Simulation summary

Task: estimate the PBEsol on r2SCAN+rVV10 geometries result for (In, F) co-substituted perovskite SrZrO₃ (1 In on Zr sites and 1 F on O sites per 8 formula units) (lowest-energy config. found, stress = 0, SG P1, pseudocubic a ≤ b ≤ c) (remark: not checked against measurements).
Answer: mean Born effective charge of Sr along a 2.50 e, mean Born effective charge of Sr along b 2.50 e, mean Born effective charge of Sr along c 2.48 e, mean Born effective charge of Zr along a 5.83 e, mean Born effective charge of Zr along b 5.81 e and mean Born effective charge of Zr along c 5.70 e

Task: estimate the PBEsol on r2SCAN+rVV10 geometries result for 8-formula-unit perovskite SrZrO₃ supercell with 1 La_Sr and 1 K_Sr (lowest-energy configuration found, zero stress, space group Pm, pseudocubic axes with a ≤ b ≤ c) (remark: not checked against measurements).
Answer: mean Born effective charge of Sr along a 2.46 e, mean Born effective charge of Sr along b 2.46 e, mean Born effective charge of Sr along c 2.58 e, mean Born effective charge of La along a 3.98 e, mean Born effective charge of La along b 4.25 e and mean Born effective charge of La along c 3.83 e